{"formula": "Sr3ZnN", "sg": "Pm-3m, cubic", "case": "point defect V_Zn (q = 0), 35-atom supercell, referenced to the pure elements", "xc": "SOGGA", "remark": "doubtful: it includes the strain energy of another functional's geometry", "formation energy E_f [eV]": 0.22}
{"formula": "Ge3Si8C", "sg": "Cm, monoclinic", "case": "point defect V_Ge (q = 0) (next to 1 C), 36-atom supercell, referenced to the pure elements", "xc": "r²SCAN+SOC", "remark": "doubtful: it includes the strain energy of another functional's geometry", "formation energy E_f [eV]": 1.23}
{"formula": "CoGa2Al6", "sg": "P31m, trigonal", "case": "point defect Al_Ga (q = 0), 54-atom supercell, referenced to the pure elements", "xc": "AM05", "remark": "doubtful: it includes the strain energy of another functional's geometry", "formation energy E_f [eV]": 0.34}
{"formula": "SrYCuS3", "sg": "Cmcm", "case": "neutral Cu vacancy, 36-atom cell, from the pure elements", "xc": "hybrid DFT (HSE06)", "remark": "doubtful: it includes the strain energy of another functional's geometry", "formation energy E_f [eV]": 1.95}
{"formula": "Sc2Pt8As", "sg": "P4/mmm, tetragonal", "case": "point defect V_Pt (q = 0) (site 2 of 3), 33-atom supercell, referenced to the pure elements", "xc": "DFT (r2SCAN)", "formation energy E_f [eV]": 1.94}
{"formula": "Hf2Fe3Sn", "sg": "P6_3/mmc, hexagonal", "case": "point defect V_Hf (q = 0), 36-atom supercell, referenced to the pure elements", "xc": "DFT (r2SCAN)", "formation energy E_f [eV]": 3.15}
{"formula": "CdSn4Te5", "sg": "I4/mmm, tetragonal", "case": "point defect V_Te (q = 0) (next to 1 Cd and 5 Sn), 50-atom supercell, referenced to the pure elements", "xc": "MACE-MPA-0 (machine-learned potential)", "formation energy E_f [eV]": 1.36}
{"formula": "In8P7As", "sg": "Amm2, orthorhombic", "case": "point defect V_In (q = 0) (site 2 of 6), 32-atom supercell, referenced to the pure elements", "xc": "DFT (LDA)", "remark": "doubtful: it includes the strain energy of another functional's geometry", "formation energy E_f [eV]": 4.44}
{"formula": "ScHf3Pt12", "sg": "P4/mmm, tetragonal", "case": "point defect V_Pt (q = 0) (site 2 of 5), 32-atom supercell, referenced to the pure elements", "xc": "PET-OMat-S (machine-learned potential)", "formation energy E_f [eV]": 2.29}
{"formula": "Pt6Ga8Si", "sg": "R-3", "case": "neutral Ga vacancy (11-fold site), 30-atom cell, from the pure elements", "xc": "hybrid DFT (HSE06)", "remark": "doubtful: it includes the strain energy of another functional's geometry", "formation energy E_f [eV]": 1.07}
{"formula": "Zr5Pb3Se", "sg": "P6_3/mcm, hexagonal", "case": "point defect V_Se (q = 0), 36-atom supercell, referenced to the pure elements", "xc": "PET-MAD-S 1.6 (machine-learned potential)", "formation energy E_f [eV]": 2.23}
{"formula": "MgPt6Al", "sg": "P4/mmm, tetragonal", "case": "point defect V_Al (q = 0), 32-atom supercell, referenced to the pure elements", "xc": "DFT (r2SCAN)", "formation energy E_f [eV]": 3.55}
{"formula": "ZrMo3C2N2", "sg": "C2/m, monoclinic", "case": "point defect Mo_N (q = 0), 32-atom supercell, referenced to the pure elements", "xc": "PET-OMat-S (machine-learned potential)", "formation energy E_f [eV]": 7.30}
{"formula": "NaBeAs", "sg": "P63/mmc", "case": "neutral As interstitial, 54-atom cell, from the pure elements", "xc": "DFT (r2SCAN)", "formation energy E_f [eV]": 1.81}
{"formula": "LaAl3Ge2", "sg": "P6_3/mmc, hexagonal", "case": "point defect H_i (q = 0), 48-atom supercell, referenced to the pure elements", "xc": "DFT (r2SCAN)", "formation energy E_f [eV]": 0.00}
{"formula": "Cr2GaSe4", "sg": "Fd-3m, cubic", "case": "point defect V_Ga (q = 0), 28-atom supercell, referenced to the pure elements", "xc": "DFT-PBEsol", "formation energy E_f [eV]": 0.14}
{"formula": "TaCuAl6", "sg": "P4/mmm, tetragonal", "case": "point defect Al_Ta (q = 0), 32-atom supercell, referenced to the pure elements", "xc": "hybrid DFT (HSE06)", "remark": "doubtful: it includes the strain energy of another functional's geometry", "formation energy E_f [eV]": 0.76}
{"formula": "Ti4TaV3Si8", "sg": "Pmm2, orthorhombic", "case": "neutral vanadium antisite on the Ti site (site 4 of 4), 32-atom supercell, referenced to the pure elements", "xc": "rev-vdW-DF2", "remark": "doubtful: it includes the strain energy of another functional's geometry", "formation energy E_f [eV]": 0.49}
{"formula": "ZrNi5Si", "sg": "P4/mmm, tetragonal", "case": "point defect Ni_Si (q = 0), 28-atom supercell, referenced to the pure elements", "xc": "DFT (LDA)", "remark": "doubtful: it includes the strain energy of another functional's geometry", "formation energy E_f [eV]": 2.53}
{"formula": "1T-PdSe2", "case": "point defect Pd_Se (q = 0), 27-atom host supercell, Se-rich regime", "xc": "WC", "remark": "doubtful: it includes the strain energy of another functional's geometry", "formation energy E_f [eV]": 1.68}
{"formula": "AlBiO4", "sg": "Cmmm, no. 65", "case": "neutral antisite aluminum on the bismuth sublattice, 24-atom cell, from the pure elements", "xc": "hybrid DFT (HSE06)", "remark": "doubtful: it includes the strain energy of another functional's geometry", "formation energy E_f [eV]": -2.89}
{"formula": "Mg2Au3Ag4", "sg": "C2/m, monoclinic", "case": "point defect Mg_i (q = 0), 36-atom supercell, referenced to the pure elements", "xc": "PET-OMat-S (machine-learned potential)", "remark": "doubtful: a label or description may not fit the structure that was computed", "formation energy E_f [eV]": 1.42}
{"formula": "Na2LaBiTe4", "sg": "P2/m, monoclinic", "case": "point defect V_Na (q = 0) (site 2 of 2), 32-atom supercell, referenced to the pure elements", "xc": "SevenNet-0 (machine-learned potential)", "formation energy E_f [eV]": 1.88}
{"formula": "Na2TlInS4", "sg": "P2/m, monoclinic", "case": "point defect V_Tl (q = 0), 32-atom supercell, referenced to the pure elements", "xc": "LAK", "remark": "doubtful: it includes the strain energy of another functional's geometry", "formation energy E_f [eV]": 4.34}
{"formula": "Ba2Mg3Zn", "sg": "R-3m, rhombohedral", "case": "point defect V_Ba (q = 0), 24-atom supercell, referenced to the pure elements", "xc": "hybrid DFT (HSE06)", "remark": "doubtful: it includes the strain energy of another functional's geometry", "formation energy E_f [eV]": 1.14}
{"formula": "PdRhSe3", "sg": "R-3, rhombohedral", "case": "point defect V_Rh (q = 0), 30-atom supercell, referenced to the pure elements", "xc": "DFT (r2SCAN)", "formation energy E_f [eV]": 1.64}
{"formula": "BaH4O3", "sg": "Pmc2_1, orthorhombic", "case": "point defect V_O (q = 0) (4-fold site), 32-atom supercell, referenced to the pure elements", "xc": "DFT (LDA)", "remark": "doubtful: it includes the strain energy of another functional's geometry", "formation energy E_f [eV]": 4.46}
{"formula": "TlCdZrF7", "sg": "Cmcm, orthorhombic", "case": "point defect Tl_Zr (q = 0), 40-atom supercell, referenced to the pure elements", "xc": "DFT-PBEsol", "formation energy E_f [eV]": 11.68}
{"formula": "Li2ClBr", "sg": "P-4m2, tetragonal", "case": "point defect Br_Cl (q = 0), 32-atom supercell, referenced to the pure elements", "xc": "hybrid DFT (HSE06)", "remark": "doubtful: it includes the strain energy of another functional's geometry", "formation energy E_f [eV]": 0.43}
{"formula": "InGa4P4Sb", "sg": "Imm2", "case": "neutral Ga-on-P antisite (next to 4 Ga), 30-atom cell, from the pure elements", "xc": "r²SCAN+D4", "formation energy E_f [eV]": 2.32}
{"formula": "Al2B4N5As", "sg": "R3, rhombohedral", "case": "point defect V_N (q = 0) (site 2 of 3), 48-atom supercell, referenced to the pure elements", "xc": "DFT (r2SCAN)", "formation energy E_f [eV]": 5.11}
{"formula": "Sn2Si3", "sg": "I-4m2, tetragonal", "case": "point defect Sn_Si (q = 0) (site 1 of 3), 30-atom host supercell, Si-rich regime", "xc": "hybrid DFT (HSE06)", "remark": "doubtful: it includes the strain energy of another functional's geometry", "formation energy E_f [eV]": -0.40}